| Formula | Case | Functional | Remark | Arrhenius activation energy for the forward reaction (250 °C) [eV] | log10 of the forward rate coefficient in s⁻¹ at 250 °C | log10 of the rate constant of the reverse reaction in s⁻¹ at 250 °C | Ea for desorption of the gaseous product (Arrhenius, 250 °C) [eV] | log10 of the desorption rate constant of the gaseous product in s⁻¹ at 250 °C |
|---|---|---|---|---|---|---|---|---|
| aminated monoclinic HfO2(001), with 3.8 bridging NH2 and 3.8 bridging OH per nm² | reaction C6H6N* + H* → aniline at a full inhibitor layer of aniline (bound by aniline + NH2* → C6H6N* + NH3; 3.8 per nm²), 1.06 nm² cell | transition-state theory on HSE06-D3(BJ)//r2SCAN+rVV10 | r2SCAN+rVV10 missed its lab check on layers' densities and losses; the slab has a lower form | 0.79 | 5.8 | 6.7 | 1.67 | 1.9 |